Ti2GaAs3 [P-6m2], (11-20) surface, 7.2 Å film by GGA-PBE => specific surface energy 0.73 J/m²